[r²SCAN] tetragonal Li4NpO5 (I4/m), (001) face, Li4NpO5 termination above Li4NpO5, from the bulk band edges: electron affinity = 2.42 eV
[r²SCAN] orthorhombic La3Gd5O12 (I212121), (101) face, GdO termination above O and Gd2O2, from the bulk band edges: electron affinity = 0.78 eV
[r²SCAN] orthorhombic MgTa2S4 (Imm2), (010) face, Mg termination above 2 S, from the bulk band edges: electron affinity = 3.55 eV
[HSE06] BiTaO4 (P-1), (001) surface, ending in O over Bi, O, O, Ta and O, from the bulk band edges: electron affinity = 2.58 eV
[HSE06] rossite (CaV2O6·4H2O), (011) face, H termination above H (out of OH), OH2 (out of O2H2), O (out of O2H2), H, O (out of OH), OH and Ca, from the bulk band edges: electron affinity = 2.23 eV
[HSE06] monoclinic hafnium trisulphide (P21/m), (101) face, S termination above S and HfS, from the bulk band edges: electron affinity = 4.40 eV
[HSE06] YSc3O6 (P21/m), (001) surface, ending in O over ScO, from the bulk band edges: electron affinity = 2.18 eV
[r²SCAN+rVV10] C6H8CdI2N4 (C2/c), (001) surface, ending in H over CH, from the bulk band edges: electron affinity = 1.41 eV
[r²SCAN+rVV10] ScSe2 (P-1), (010) surface, ending in Se over Se and Sc, from the bulk band edges: electron affinity = 4.97 eV
[HSE06] orthorhombic Sr3Hf2O7 (Ccce), (110) face, O (out of SrO2) termination above SrO (out of SrO2) and HfO, from the bulk band edges: electron affinity = 0.79 eV
[r²SCAN] orthorhombic scandium orthovanadate (Cmcm), (112) face, O termination above O, O and VO, from the bulk band edges: electron affinity = 4.72 eV
[r²SCAN] tetragonal PtGaTaO6 (P42nm), (100) face, 3 O termination above PtGaTa, from the bulk band edges: electron affinity = 6.18 eV
[r²SCAN+rVV10] tetragonal ordered Mg0.2Hg0.8S (I-4m2), (001) face, a half layer of Hg termination above S, Hg, S, Hg, S and Hg, from the bulk band edges: electron affinity = 5.29 eV
[HSE06] triclinic Bi2ZnF12 (P-1), (011) face, F termination above F and F, from the bulk band edges: electron affinity = 8.14 eV
[HSE06] X2-Y2SiO5 (C2/c), (001) surface, ending in Y over O and O, from the bulk band edges: electron affinity = 0.07 eV
[r²SCAN] trigonal Ba3Zr2TiO9 (P-3m1), (01-11) face, Zr2TiO6 termination above Ba3O3, from the bulk band edges: electron affinity = 3.10 eV
[HSE06] orthorhombic BaY2NiO5 (Immm), (100) face, BaY2NiO5 termination above BaY2NiO5, from the bulk band edges: electron affinity = 0.91 eV
[r²SCAN+rVV10] Ga2SeS (P-3m1), (0001) surface, ending in S over Ga, from the bulk band edges: electron affinity = 3.96 eV
[HSE06] orthorhombic Ca2Ga2O5 (Ima2), (010) face, a half layer of O termination above O, from the bulk band edges: electron affinity = 3.36 eV
[r²SCAN] tetragonal silver zinc diphosphate (P42/mnm), (001) face, a half layer of Ag termination above 7 O, from the bulk band edges: electron affinity = 2.82 eV
[HSE06] cubic calcium difluoride, (111) face, F termination above Ca, from the bulk band edges: electron affinity = 0.20 eV
[HSE06] tetragonal Sr3SnS4 (I4/mmm), (100) face, Sr3SnS4 termination above Sr3SnS4, from the bulk band edges: electron affinity = 2.29 eV
[r²SCAN] Ge3Si (P-4m2), (101) surface, ending in 2 Ge over GeSi, from the bulk band edges: electron affinity = 4.37 eV
[HSE06] delafossite copper tantalum nitride (R-3m), (01-18) face, N termination above CuTa, from the bulk band edges: electron affinity = 4.09 eV